Simulation summary

At the DFT (r2SCAN) level, As on O's site at the perfect basal screw dislocation in zinc oxide (P63mc, #186) (Burgers vector 1/3⟨11-20⟩, line along ⟨11-20⟩, core structure: shuffle set, in the middle of a six-membered ring, one defect per 12.9 Å of line) shows a dNN(As) at the dislocation core, q = +3 of 1.83 Å, a Löwdin charge on As at the dislocation core in charge state +3 of 0.24 e, a lowest-energy site to core center distance (q = +3) of 1.8 Å and a percentage excess in Voronoi volume, in the pristine core, at its preferred site in charge state +3 of -1.8 %.